DFT results

- magnesium bismuth antimonide (Mg3BiSb5) in No. 160: r²SCAN+rVV10 shear modulus 9 GPa, Young's modulus 24 GPa
- silver manganese vanadium oxide (AgMnVO5) in No. 55: r²SCAN+U shear modulus 53 GPa, Young's modulus 143 GPa
- TlBaMg3V3O12 in No. 74: DFT (r2SCAN) shear modulus 48 GPa, Young's modulus 123 GPa
- kesterite-type Cu2MgSnSe4: DFT (r2SCAN) shear modulus 23 GPa, Young's modulus 60 GPa
- Y16Cu2P8S7 in No. 164: DFT (r2SCAN) shear modulus 54 GPa, Young's modulus 136 GPa
- FeV3O8 in Amm2: r²SCAN+U shear modulus 89 GPa, Young's modulus 227 GPa
- bismuth iridium selenide (BiIrSe3) in No. 62: r²SCAN+rVV10 shear modulus 33 GPa, Young's modulus 84 GPa
- calcium gold telluride (Ca4AuTe3) in No. 221: DFT (r2SCAN) shear modulus 12 GPa, Young's modulus 34 GPa